{"compound": "Ge-for-Cu substitution in amorphous Cu50Ta50", "system": "site average", "method": "PBEsol on r2SCAN geometries", "remark": "not checked against measurements; a learned potential made the glass; only 1 site gave a value; sites were chosen for an easy hop of the host's atom", "binding energy to a neighboring Cu vacancy (positive = attractive) [eV]": 0.15, "Em into a neighbouring V_Cu [eV]": 1.45}